Compound	Space group	Case	Method	Remark	Result
ordered Cs0.5Rb0.5CuHfN2	I-42m, no. 121	-	GGA-PBE	doubtful: the gap is so narrow that the bands may be inverted	mh* (harmonic average over directions) 1.567 m_0
ordered MoS1.5Te0.5	Cm, no. 8	-	rev-vdW-DF2	-	mh* (harmonic average over directions) 0.958 m_0
Sn7ZnO8	Cm, no. 8	-	PBE+D3(BJ)	doubtful	mh* (harmonic average over directions) 2.117 m_0
ordered GaSe0.5S0.5	P3m1, no. 156	isolated sheet, 1L nanosheet	r2SCAN+D3(BJ)	-	mh* (harmonic average over directions) 2.910 m_0
ordered Sn0.5Ge2.5N4	I-4, no. 82	-	GGA-PBEsol	doubtful	mh* (harmonic average over directions) 1.572 m_0
K4AgAuSbAs	Cm	-	vdW-DF-C09	doubtful	mh* (harmonic average over directions) 1.765 m_0
alpha-SnSe	-	isolated sheet, 3 monolayers	rev-vdW-DF2	-	mh* (harmonic average over directions) 0.220 m_0
GeCN2O	Cc, no. 9	-	GGA-PBEsol	-	mh* (harmonic average over directions) 1.914 m_0
Zn3TeO2	Cmc2_1, no. 36	-	GGA-PBE	-	mh* (harmonic average over directions) 0.788 m_0
LiSr3AsO6	R-3c, no. 167	-	GGA-PBEsol	-	mh* (harmonic average over directions) 1.984 m_0; arithmetic mean of the Voigt and Reuss shear moduli 59.71 GPa; Hill-averaged Young's modulus 151.4 GPa; C11 213.1 GPa; C12 82.28 GPa; C13 49.82 GPa
ordered Sn0.75Si0.25O2	C2, no. 5	-	mBJ	-	mh* (harmonic average over directions) 2.671 m_0
ordered InSe0.75S0.25	Pm, no. 6	isolated sheet, 2 monolayers	PBEsol+D3(BJ)	-	mh* (harmonic average over directions) 2.047 m_0